DFT results

- tetragonal Mo5Si3: TASK (remark: not checked against measurements) Sharvin conductance per unit area through the (001) plane 0.428 ×10¹⁵ S/m², Sharvin conductance per unit area through the (100) plane 0.495 ×10¹⁵ S/m², Sharvin conductance per unit area through the (110) plane 0.462 ×10¹⁵ S/m², Sharvin conductance per unit area through the (101) plane 0.444 ×10¹⁵ S/m², Sharvin conductance per unit area through the (111) plane 0.452 ×10¹⁵ S/m², direction-averaged specific Sharvin conductance 0.467 ×10¹⁵ S/m²
- Li2CdPb in Fm-3m, r2SCAN structure: HSE06 Sharvin conductance per unit area through the (001) plane 0.589 ×10¹⁵ S/m², Sharvin conductance per unit area through the (110) plane 0.645 ×10¹⁵ S/m², Sharvin conductance per unit area through the (111) plane 0.654 ×10¹⁵ S/m²
- cubic BaCd in Pm-3m, at the r2SCAN equilibrium geometry: HSE06 Sharvin conductance per unit area through the (001) plane 0.424 ×10¹⁵ S/m², Sharvin conductance per unit area through the (110) plane 0.461 ×10¹⁵ S/m², Sharvin conductance per unit area through the (111) plane 0.484 ×10¹⁵ S/m²
- tetragonal Ta3Be2 in P4/mbm: PBEsol (remark: not checked against measurements) Sharvin conductance per unit area through the (001) plane 0.941 ×10¹⁵ S/m², Sharvin conductance per unit area through the (100) plane 0.735 ×10¹⁵ S/m², Sharvin conductance per unit area through the (110) plane 0.682 ×10¹⁵ S/m², Sharvin conductance per unit area through the (101) plane 0.918 ×10¹⁵ S/m², Sharvin conductance per unit area through the (111) plane 0.885 ×10¹⁵ S/m², direction-averaged specific Sharvin conductance 0.807 ×10¹⁵ S/m²
- tetragonal BaNiSn3 in I4mm, at the r2SCAN equilibrium geometry: PBEsol Sharvin conductance per unit area through the (001) plane 0.305 ×10¹⁵ S/m², Sharvin conductance per unit area through the (100) plane 0.408 ×10¹⁵ S/m², Sharvin conductance per unit area through the (110) plane 0.400 ×10¹⁵ S/m², Sharvin conductance per unit area through the (101) plane 0.404 ×10¹⁵ S/m², Sharvin conductance per unit area through the (111) plane 0.398 ×10¹⁵ S/m²
- orthorhombic CaPdCd2 in Pnma, structure optimized with r2SCAN, axes chosen so that b > a > c: r²SCAN+SOC Sharvin conductance per unit area through the (111) plane 0.442 ×10¹⁵ S/m²
- CdI2-type PdTe2, at the r2SCAN equilibrium geometry: PBEsol (remark: without dispersion, so weakly bound layers or chains may lie too far apart) Sharvin conductance per unit area through the (0001) plane 0.525 ×10¹⁵ S/m², Sharvin conductance per unit area through the (10-10) plane 0.567 ×10¹⁵ S/m², Sharvin conductance per unit area through the (11-20) plane 0.571 ×10¹⁵ S/m², Sharvin conductance per unit area through the (10-11) plane 0.552 ×10¹⁵ S/m²
- tetragonal Hf2Ni2Sn in P4_2/mnm, at the r2SCAN equilibrium geometry: HSE06 Sharvin conductance per unit area through the (001) plane 0.278 ×10¹⁵ S/m², Sharvin conductance per unit area through the (100) plane 0.210 ×10¹⁵ S/m², Sharvin conductance per unit area through the (110) plane 0.201 ×10¹⁵ S/m², Sharvin conductance per unit area through the (101) plane 0.256 ×10¹⁵ S/m², Sharvin conductance per unit area through the (111) plane 0.244 ×10¹⁵ S/m²
- hexagonal LaAuSb in P6_3/mmc, at the r2SCAN equilibrium geometry: PBEsol (remark: without dispersion, so weakly bound layers or chains may lie too far apart; its Fermi surface is small, so slight doping could change this greatly) Sharvin conductance per unit area through the (0001) plane 0.0174 ×10¹⁵ S/m², Sharvin conductance per unit area through the (10-10) plane 0.0303 ×10¹⁵ S/m², Sharvin conductance per unit area through the (11-20) plane 0.0301 ×10¹⁵ S/m², Sharvin conductance per unit area through the (10-11) plane 0.0300 ×10¹⁵ S/m²
- tetragonal Ca5Hg3 in I4/mcm, at the r2SCAN equilibrium geometry: r²SCAN Sharvin conductance per unit area through the (001) plane 0.365 ×10¹⁵ S/m², Sharvin conductance per unit area through the (100) plane 0.301 ×10¹⁵ S/m², Sharvin conductance per unit area through the (110) plane 0.320 ×10¹⁵ S/m², Sharvin conductance per unit area through the (101) plane 0.332 ×10¹⁵ S/m², Sharvin conductance per unit area through the (111) plane 0.333 ×10¹⁵ S/m²
- fcc Ca in Fm-3m, r2SCAN structure: PBEsol Sharvin conductance per unit area through the (001) plane 0.645 ×10¹⁵ S/m², Sharvin conductance per unit area through the (110) plane 0.590 ×10¹⁵ S/m², Sharvin conductance per unit area through the (111) plane 0.586 ×10¹⁵ S/m²
- orthorhombic YNiGa2 in Cmcm, DFT-r2SCAN optimised structure, a_0 < c_0 < b_0: r²SCAN+SOC Sharvin conductance per unit area through the (001) plane 0.305 ×10¹⁵ S/m², Sharvin conductance per unit area through the (100) plane 0.536 ×10¹⁵ S/m², Sharvin conductance per unit area through the (010) plane 0.333 ×10¹⁵ S/m², Sharvin conductance per unit area through the (110) plane 0.520 ×10¹⁵ S/m², Sharvin conductance per unit area through the (101) plane 0.496 ×10¹⁵ S/m², Sharvin conductance per unit area through the (011) plane 0.357 ×10¹⁵ S/m²
- nisbite (NiSb2), structure optimized with r2SCAN, axes chosen so that b > a > c: r²SCAN+SOC Sharvin conductance per unit area through the (111) plane 0.506 ×10¹⁵ S/m²
- AlB2-type MgB2, at the r2SCAN equilibrium geometry: LAK Sharvin conductance per unit area through the (0001) plane 0.692 ×10¹⁵ S/m², Sharvin conductance per unit area through the (10-10) plane 0.823 ×10¹⁵ S/m², Sharvin conductance per unit area through the (11-20) plane 0.825 ×10¹⁵ S/m², Sharvin conductance per unit area through the (10-11) plane 0.795 ×10¹⁵ S/m²
- orthorhombic Sr2PbGe2 in Cmmm, DFT-r2SCAN optimised structure, a_0 < c_0 < b_0: HSE06 Sharvin conductance per unit area through the (111) plane 0.345 ×10¹⁵ S/m²
- hexagonal Zr5CuBi3 in P6_3/mcm, at the r2SCAN equilibrium geometry: LAK Sharvin conductance per unit area through the (0001) plane 0.434 ×10¹⁵ S/m², Sharvin conductance per unit area through the (10-10) plane 0.215 ×10¹⁵ S/m², Sharvin conductance per unit area through the (11-20) plane 0.219 ×10¹⁵ S/m², Sharvin conductance per unit area through the (10-11) plane 0.379 ×10¹⁵ S/m²